Task: estimate the harmonic transition-state theory on r²SCAN+rVV10//rev-vdW-DF2 result for the reaction Rh(cod)* → Rh* + cod* on Rh(111) (cod: 1,5-cyclooctadiene) (remark: the same calculation in rev-vdW-DF2 missed its lab check on barriers; a much lower path may exist; DFT didn't follow the whole path; the slab's lower magnetic state isn't used).
Answer: log10 of the forward rate constant in s⁻¹ (200 °C) -1.0, log10 of the forward rate constant in s⁻¹ (300 °C) 1.3, log10 of the forward rate constant in s⁻¹ (400 °C) 2.9 and log10 of the backward rate constant in s⁻¹ (300 °C, per site at unit coverages) 8.1

Task: estimate the harmonic transition-state theory on RPBE//rev-vdW-DF2 result for the elementary step *H2O + *O → 2 *OH over Mo(110) (remark: a lower minimum lies just before the saddle).
Answer: log10 of the forward rate constant in s⁻¹ (200 °C, per site at unit coverages) 7.9, log10 of the forward rate constant in s⁻¹ (300 °C, per site at unit coverages) 8.5 and log10 of the forward rate constant in s⁻¹ (400 °C, per site at unit coverages) 9.0